Simulation summary

With GGA-PBEsol, we obtain for cubic ZrHfC₂ (Fd3̄m, no. 227) a N(E) within ~0.4 eV of EF of 0.155 states/eV per atom and a total-energy difference E − E(ordered R3̄m) of -0.001 meV atom⁻¹.